crystal; symmetry; method; remark; bulk over shear modulus; longitudinal sound speed [km/s]; transverse sound speed [km/s]; mean sound speed [km/s]; Debye temperature [K]; minimum lattice thermal conductivity [W/(m K)]
La5N6Sr; C2/m; r²SCAN; metallic, and in good metals electrons carry most of the heat; 3.45; 4.91; 2.24; 2.53; 285; 0.75